Crystal & Case & Method & Remark & Ru 3d5/2 core-level binding energy (CLBE, Fermi-level reference, aligned to one measured peak) [eV] & Ru 3d5/2 chemical shift referenced to the substrate's own Ru 3d5/2 line [eV] \\
\hline
Ru(0001)-(2×2) with 0.25 ML of O in hcp sites & surface Ru atom (bonded to H, O and 9 Ru, and to Ge of the adsorbate; 1.0 Å below the adsorbate-free surface's top heavy atom) beside reacted GeH4 (split into GeH3 (on Ru) and H (on Ru)), adsorbed at an areal density of 0.99/nm² & PBEsol ΔSCF on r2SCAN+rVV10 geometries & its lab check passed, but had no case like this; other products may be lower & 279.98 & -0.01 \\